Computed values

Cl-terminated Si(110), neutral As atom on Si's site, 1.25 nm² supercell / r2SCAN+rVV10 (remark: includes the strain of a crowded layer) / mean length of the As atom's bonds to the host (in the top atomic layer) 2.42 Å / mean length of the As atom's bonds to the host (in the second atomic layer) 2.40 Å / mean length of the As atom's bonds to the host (in the third atomic layer) 2.43 Å / mean length of the As atom's bonds to the host (in the fourth atomic layer) 2.43 Å / mean length of the As atom's bonds to the host (in the sixth atomic layer) 2.43 Å / mean length of the As atom's bonds to the host (in the top atomic layer, without that site's Cl) 2.37 Å